{"formula": "SnSe", "sg": "P63/mmc, No. 194", "xc": "LDA", "remark": "doubtful: it includes the strain energy of another functional's geometry", "total energy with respect to the Pnma structure [meV atom⁻¹]": 65.84}